RPBE on r2SCAN geometries gives Cu on Zr's site in amorphous Ru50Zr50 (mean over sites) (remark: not checked against measurements; a learned potential made the glass; only 1 site gave a value; sites were chosen for an easy hop of the host's atom) an impurity–vacancy binding energy with a neighboring V_Zr (positive values mean attraction) of -0.12 eV and a migration barrier into a neighboring Zr vacancy of 0.31 eV.

PBEsol on r2SCAN geometries predicts that W substituting for Zr in amorphous Zr41Si11N48 (mean over sites) (remark: not checked against measurements; a learned potential made the glass; some hops don't start from their lowest state; some hops differ from the host atom's; sites were chosen for an easy hop of the host's atom) has an impurity–vacancy binding energy with a neighboring V_Zr (positive values mean attraction) of 0.17 eV and an activation energy offset from zirconium self-diffusion by vacancy hopping (migration energy difference minus vacancy binding energy) of -0.13 eV.

r2SCAN gives Ru substituting for Zr in amorphous Zr41Si11N48 (mean over sites) (remark: not checked against measurements; a learned potential made the glass; some hops don't start from their lowest state; some hops differ from the host atom's; sites were chosen for an easy hop of the host's atom) an impurity–vacancy binding energy with a neighboring V_Zr (positive values mean attraction) of -0.61 eV.

RPBE on r2SCAN geometries predicts that Au substituting for Zr in amorphous Ni50Zr50 (mean over sites) (remark: not checked against measurements; a learned potential made the glass; only 1 site gave a value; sites were chosen for an easy hop of the host's atom) has an impurity–vacancy binding energy with a neighboring V_Zr (positive values mean attraction) of -0.14 eV and a migration barrier into a neighboring Zr vacancy of 0.49 eV.

RPBE on r2SCAN geometries gives Rh substituting for Zr in amorphous ZrB2 (mean over sites) (remark: not checked against measurements; a learned potential made the glass; some hops differ from the host atom's; sites were chosen for an easy hop of the host's atom) an impurity–vacancy binding energy with a neighboring V_Zr (positive values mean attraction) of 0.12 eV and an activation energy offset from zirconium self-diffusion by vacancy hopping (migration energy difference minus vacancy binding energy) of -0.22 eV.

PBEsol on r2SCAN geometries predicts that Ir on Zr's site in amorphous Ru50Zr50 (mean over sites) (remark: not checked against measurements; a learned potential made the glass; only 1 site gave a value; sites were chosen for an easy hop of the host's atom) has an impurity–vacancy binding energy with a neighboring V_Zr (positive values mean attraction) of -0.01 eV and a migration barrier into a neighboring Zr vacancy of 0.50 eV.

PBEsol on r2SCAN geometries predicts that Al substituting for Zr in amorphous Ru50Zr50 (mean over sites) (remark: not checked against measurements; a learned potential made the glass; only 1 site gave a value; sites were chosen for an easy hop of the host's atom) has an impurity–vacancy binding energy with a neighboring V_Zr (positive values mean attraction) of 0.04 eV and a migration barrier into a neighboring Zr vacancy of 0.32 eV.

PBEsol on r2SCAN geometries predicts that Al substituting for Zr in amorphous Ni50Zr50 (mean over sites) (remark: not checked against measurements; a learned potential made the glass; some hops differ from the host atom's; only 2 sites gave a value; sites were chosen for an easy hop of the host's atom) has an impurity–vacancy binding energy with a neighboring V_Zr (positive values mean attraction) of -0.08 eV.